DFT results

ordered AgBr0.5Cl1.5 (Pm, No. 6), atomically thin sheet, 2-layer by r2SCAN+D3(BJ) -> density of states N(E) averaged over approximately E_F ± 0.2 eV 0.749 states/eV per atom
CuRh5 (C2/m, No. 12), (010) face, slab thickness = 5.6 Å by r2SCAN+D3(BJ)-ATM -> density of states N(E) averaged over approximately E_F ± 0.2 eV 1.695 states/eV per atom
CuSc2S, (110)-oriented slab, slab thickness of about 10 Å, indexed in the ordered cell, Sc atoms nearest the surface replaced with Y by HSE -> density of states N(E) averaged over approximately E_F ± 0.2 eV 0.541 states/eV per atom
Al2CuNiRu (I4mm, No. 107), (110) face, slab thickness = 8.4 Å by GGA-PBEsol -> density of states N(E) averaged over approximately E_F ± 0.2 eV 0.578 states/eV per atom
Zn2TiMg (Fm-3m, No. 225), (110) face, slab thickness = 4.5 Å by GGA-PBEsol -> density of states N(E) averaged over approximately E_F ± 0.2 eV 1.074 states/eV per atom
AlAg3La (I4mm, No. 107) by r²SCAN -> density of states N(E) averaged over approximately E_F ± 0.2 eV 0.744 states/eV per atom
Hf5CN4 (C2/m, No. 12), (110) face, slab thickness = 9.1 Å by GGA-PBEsol -> density of states N(E) averaged over approximately E_F ± 0.2 eV 0.329 states/eV per atom
NbVO4 (C2/c, No. 15), (010) face, slab thickness = 10.0 Å by GGA-PBEsol -> density of states N(E) averaged over approximately E_F ± 0.2 eV 0.599 states/eV per atom, electron spin polarization in an energy window around E_F 94.11 %, highest spin moment of any atom 1.413 μ_B
Mo8V3 (C2/m, No. 12), (100) face, slab thickness = 14.1 Å by DFT-LDA -> density of states N(E) averaged over approximately E_F ± 0.2 eV 0.790 states/eV per atom
ZnNi2V (P4/mmm, No. 123), (110) face, slab thickness = 9.0 Å by GGA-PBEsol -> density of states N(E) averaged over approximately E_F ± 0.2 eV 0.762 states/eV per atom
Al3RuTi2 (P6_3/mmc, No. 194), (10-10) face, slab thickness = 13.2 Å by r²SCAN -> density of states N(E) averaged over approximately E_F ± 0.2 eV 0.971 states/eV per atom
iron tetranitride (FeN4) (P-1, No. 2), (110) face, slab thickness = 5.3 Å by MVS -> density of states N(E) averaged over approximately E_F ± 0.2 eV 0.419 states/eV per atom, electron spin polarization in an energy window around E_F -46.22 %, highest spin moment of any atom 3.461 μ_B
Ca3Pd2In3Ge (P-62m), (10-10) surface, 13.1 Å film by HSE -> density of states N(E) averaged over approximately E_F ± 0.2 eV 0.312 states/eV per atom
Ir2HfSc2 (P-3m1, No. 164), (11-20) face, slab thickness = 8.9 Å by r²SCAN -> density of states N(E) averaged over approximately E_F ± 0.2 eV 0.807 states/eV per atom
CuPd3Ba3, (001)-oriented slab, slab thickness of about 15 Å, indexed in the ordered cell, Pd atoms nearest the surface replaced with Pt by optB88-vdW -> density of states N(E) averaged over approximately E_F ± 0.2 eV 0.299 states/eV per atom
RhFe2Ti (F-43m, No. 216) by PBEsol+SOC -> density of states N(E) averaged over approximately E_F ± 0.2 eV 0.497 states/eV per atom, highest spin moment of any atom 2.823 μ_B, largest single-atom μ_orb (magnitude) 0.059 μ_B
ScNiAl2, (001) film, about 13 Å thick, with Ga for the outermost Al by GGA-PBEsol (remark: doubtful: the average over energy may be far from the value at the Fermi level itself, and can even change the other way) -> density of states N(E) averaged over approximately E_F ± 0.2 eV 0.595 states/eV per atom
AgZrMg, (110)-oriented slab, slab thickness of about 12 Å, indexed in the ordered cell, Ag atoms nearest the surface replaced with Cu by r²SCAN -> density of states N(E) averaged over approximately E_F ± 0.2 eV 0.538 states/eV per atom, electron spin polarization in an energy window around E_F -9.57 %, highest spin moment of any atom 0.497 μ_B
Ni3Ge (I4/mmm, No. 139), (100) face, slab thickness = 3.6 Å by rev-vdW-DF2 (remark: doubtful) -> density of states N(E) averaged over approximately E_F ± 0.2 eV 1.172 states/eV per atom
Al2AgV (P4/mmm, No. 123) by vdW-DF-C09 -> density of states N(E) averaged over approximately E_F ± 0.2 eV 0.406 states/eV per atom, average Fermi velocity 4.219 10⁵ m/s
Hf4C2SbAs (P-6m2, No. 187) by HSE -> density of states N(E) averaged over approximately E_F ± 0.2 eV 0.426 states/eV per atom
Ru3NbTa2 (P4/mmm, No. 123), (110) face, slab thickness = 4.3 Å by r²SCAN (remark: doubtful) -> density of states N(E) averaged over approximately E_F ± 0.2 eV 1.140 states/eV per atom
ZrCo2Ge2 (I4/mmm, No. 139), (100) face, slab thickness = 3.8 Å by r²SCAN -> density of states N(E) averaged over approximately E_F ± 0.2 eV 0.743 states/eV per atom
Ir2TiCaGe (I-4m2, No. 119), (100) face, slab thickness = 4.0 Å by DFT-LDA -> density of states N(E) averaged over approximately E_F ± 0.2 eV 0.941 states/eV per atom